DFT results

With r²SCAN, we obtain for substitutional Zr on the Al site adjacent to substitutional Ge on the Al site in α-Al2O3 [R-3c, rhombohedral] (ground-state structure at each charge state q) (remark: not checked against measurements) an Ω_rel at q = 0 of 20.3 Å3, a strain derivative of the formation energy in charge state 0 under tensile biaxial strain in the (001) plane of -571 meV/% and a formation energy change per unit tensile strain under [100] uniaxial stress, defect charge 0 of -201 meV/%.
Calculations on an O vacancy adjacent to substitutional S on the O site in monoclinic Ga2O3 (charge +1, spin 1/2, on the O site with 3 Ga at a mean 1.91 Å and the O site with 3 Ga at a mean 1.91 Å, about C1 symmetry, nucleus: Ga with 5 O at 1.90 to 2.05 Å, 3.43 Å from the atom with the most spin) with r2SCAN on HSE06 geometries (remark: this charge is never the stable one) yield a ⁶⁹Ga quadrupole coupling constant of 26.6 MHz and a net unpaired spin inside the atomic Voronoi polyhedron of 0.101 electrons.